{"compound": "Ir(111), with a quarter layer of O in fcc hollows (2×2)", "system": "Pt atom (bonded to 8 C) of intact adsorbed Pt(MeCp)Me3, coverage 0.98 per nm²", "method": "r²SCAN ΔSCF on r²SCAN+rVV10 geometries", "remark": "its lab check passed, but had no case like this; its calibration, in a metal, may not carry over; less sure for a transition metal in a compound", "BE(Pt 4f7/2) relative to the Fermi edge with single-line experimental calibration [eV]": 73.42}
{"compound": "bare Pt(111) slab", "system": "surface Pt atom (bonded to 9 Pt, and to Cl of the adsorbate; level with the adsorbate-free surface's top heavy atom; one of 4 alike) beside the adsorbed product of the step HfCl4 → HfCl3* + Cl*, coverage = 0.94/nm2", "method": "r²SCAN ΔSCF on r²SCAN+rVV10 geometries", "remark": "its lab check passed, but had no case like this; the program warned about the relaxation's electronic state; the product may have lower forms", "BE(Pt 4f7/2) relative to the Fermi edge with single-line experimental calibration [eV]": 70.95, "Pt 4f7/2 chemical shift referenced to the substrate's own Pt 4f7/2 line [eV]": -0.11, "Pt 4f7/2 CLS in the initial-state approximation, relative to the substrate peak [eV]": -0.24, "screening component of the substrate-referenced platinum 4f7/2 binding-energy shift [eV]": 0.13}
{"compound": "bare Ru(0001)", "system": "Pt atom (bonded to 6 C, and to Ru of the surface) of intact adsorbed Pt(MeCp)Me3, coverage 0.99 per nm²", "method": "r²SCAN ΔSCF on r²SCAN+rVV10 geometries", "remark": "its lab check passed, but had no case like this; partly dissociated, with a bond stretched by over 18%; its calibration, in a metal, may not carry over; at best metastable, as a reacted form is lower; less sure for a transition metal in a compound", "BE(Pt 4f7/2) relative to the Fermi edge with single-line experimental calibration [eV]": 73.05}
{"compound": "bare W(110) slab", "system": "Pt atom (in C8H13Pt; bonded to 4 C, and to 4 W of the surface) of reacted Pt(MeCp)Me3 (split into C8H13Pt (on W) and CH3 (on W)), coverage = 0.88/nm2", "method": "r²SCAN ΔSCF on r²SCAN+rVV10 geometries", "remark": "its lab check passed, but had no case like this; its calibration, in a metal, may not carry over; other products may be lower; less sure for a transition metal in a compound", "BE(Pt 4f7/2) relative to the Fermi edge with single-line experimental calibration [eV]": 72.60}
{"compound": "clean NiSi(010) surface (indexed in Pnma with b as the shortest axis)", "system": "Pt atom (in C8H13Pt; bonded to 7 C, and to Si of the surface) of reacted Pt(MeCp)Me3 (split into C8H13Pt (on Si) and CH3 (on Si)), coverage = 0.89/nm2", "method": "RPBE ΔSCF on r²SCAN+rVV10 geometries", "remark": "its lab check passed, but had no case like this; the thin slab distorts; the surface is metastable, as it has a lower form; its calibration, in a metal, may not carry over; other products may be lower; less sure for a transition metal in a compound", "BE(Pt 4f7/2) relative to the Fermi edge with single-line experimental calibration [eV]": 73.10}
{"compound": "bare Mo(110)", "system": "Pt atom (bonded to 3 C, and to 3 Mo of the surface) of intact adsorbed Pt(MeCp)Me3, coverage 0.89 per nm²", "method": "RPBE ΔSCF on r²SCAN+rVV10 geometries", "remark": "its lab check passed, but had no case like this; partly dissociated, with a bond stretched by over 18%; its calibration, in a metal, may not carry over; less sure for a transition metal in a compound", "BE(Pt 4f7/2) relative to the Fermi edge with single-line experimental calibration [eV]": 72.35}